- HfCs₂ClBr₅ in I4mm, at the lattice parameters of Cs₂TiClBr₅: r2SCAN meta-GGA (remark: doubtful) hole mass (harmonic mean over directions) 1.226 m_e
- Co₂NiGe₂ in P4/mbm, under 20 GPa pressure: vdW-DF-C09 density of states within about 0.2 eV of the Fermi level 0.634 states/eV per atom
- B2Al5P7 in R3m, at 2 GPa: DFT (PBEsol) volume 17.6 Å³/atom
- borazine (BNH₂), under 2 GPa pressure: LMBJ theoretical band gap 6.11 eV
- VNbB₂ in P2₁/m, P21/m chemical order, 60% hetero-pairs: PET-OMat-S (machine-learned potential) volume 10.5 Å³/atom
- SbGaCl₆ in C2: HSE06+D3 theoretical smallest direct gap 4.123 eV, median energy of the optical transitions 7.978 eV
- silica in P6₃22, uniaxial [11̄00] strain of -3%: r2SCAN meta-GGA (remark: doubtful: the cell's symmetry or starting geometry may have kept it from a lower structure) theoretical band gap 6.21 eV [experiment: unstrained SiO2 (amorphous): band gap 8.9 eV (approximate)]
- triuranium octoxide in P3̄1m: rVV10+U largest spin moment on one atom 0.907 μB, energy relative to the Cmmm structure 252.6 meV/atom
- Hf₂OCl₅ in I4/mmm: DFT (PBEsol) theoretical band gap 0.00 eV
- Nb₂Ta₅ in I4/mmm, -1.5% (001) biaxial strain: r2SCAN meta-GGA theoretical band gap 0.00 eV
- Zr₂S₃ in C2/m, uniaxial [100] strain of -0.75%: AM05 density of states within about 0.2 eV of the Fermi level 0.475 states/eV per atom
- Co₅Mn₄ in I4/mmm, uniaxial [100] strain of +1.2%: DFT (PBEsol) density of states within about 0.2 eV of the Fermi level 1.374 states/eV per atom, spin polarisation near the Fermi level 19.87 %, largest spin moment on one atom 2.326 μB, energy relative to the unstrained cell 0.684 meV/atom, uniaxial stress, positive in tension 1.710 GPa
- Mo₃Ru₅ in P4/mmm: DFT-LDA (remark: doubtful) density of states within about 0.2 eV of the Fermi level 1.134 states/eV per atom
- Mg3Cd2HgSe6 in P3m1, at 8 GPa: DFT-LDA electron effective mass 0.11 m_e
- γ-germanium nitride, -1.6% (110) biaxial strain: mBJ hole mass (harmonic mean over directions) 0.956 m_e, median energy of the optical transitions 9.716 eV
- SnCdPb₂Se₂S₂ in Pm, +0.8% (100) biaxial strain: r2SCAN meta-GGA energy relative to the unstrained cell 0.554 meV/atom, mean in-plane stress, positive in tension 0.552 GPa
- In₅RhHf in P4/mmm, under 1 GPa pressure: DFT (PBEsol) reflectance at 589 nm 54.80 %, refractive index at 589 nm 3.218, extinction coefficient at 589 nm 3.269, refractive index at 193 nm 0.862, extinction coefficient at 193 nm 2.477
- Hg₄CdMg₂Te₇ in R3m: r2SCAN meta-GGA formation energy -0.49 eV/atom
- C₁₆F₈I₂ in P2₁/c, under 4 GPa pressure: rVV10 electron effective mass 2.39 m_e
- ZrTlAl2 in P4/mmm: DFT (PBEsol) lowest optical phonon at the zone centre (negative if imaginary) 95.78 cm⁻¹
- carbon dioxide phase III, uniaxial [100] strain of +2.4%: r2SCAN-L hole mass (harmonic mean over directions) 3.527 m_e
- manganese(III) sulfide in R3̄c, -1.5% (0001) biaxial strain: DFT (PBEsol) theoretical band gap 0.00 eV
- Ga₃In₂As₂Sb₃ in Imm2: r2SCAN meta-GGA lattice constant a 4.326 Å, lattice constant b 4.328 Å, lattice constant c 30.68 Å, density 5.515 g/cm³, mean distance to the nearest neighbour 2.617 Å
- Cr₄V₃ in R3̄: r2SCAN meta-GGA volume 12.0 Å³/atom
- VTiN₂ in R3̄m: revTPSS density of states within about 0.2 eV of the Fermi level 0.566 states/eV per atom
- Ta₂PbBaO₆ in P4/mmm: r2SCAN+rVV10 (remark: doubtful: it includes the strain energy of another functional's geometry) formation energy -2.77 eV/atom
- GaAlCo₁₂Ta₂ in I4/mmm: PET-OMat-S (machine-learned potential) formation energy -0.18 eV/atom
- In₃Al₄AsBi₆ in R3m: r2SCAN meta-GGA lattice constant a 4.552 Å, lattice constant c 78.19 Å, density 6.324 g/cm³, mean distance to the nearest neighbour 2.756 Å, shortest distance from Al to its first shell of neighbours 2.747 Å, longest distance from Al to its first shell of neighbours 2.775 Å
- Ge3SbO4F3 in R3, on the lattice of Ge3PO4F3: HSE06 hybrid DFT theoretical band gap 3.53 eV
- AgGaSe2O8 in C2/m, +1.2% uniaxial strain along [001]: HSE06 hybrid DFT lattice constant a 8.299 Å, lattice constant b 5.390 Å, lattice constant c 7.685 Å, density 4.480 g/cm³, mean distance to the nearest neighbour 1.717 Å, shortest distance from Ga to its first shell of neighbours 1.935 Å
- GaAlN₂ in P3̄m1: HSE06 hybrid DFT lattice constant a 2.915 Å, lattice constant c 14.30 Å, density 5.902 g/cm³, mean distance to the nearest neighbour 2.056 Å
- MnLaSiN in P4/nmm: PET-OMat-S (machine-learned potential) lowest optical phonon at the zone centre (negative if imaginary) 98.70 cm⁻¹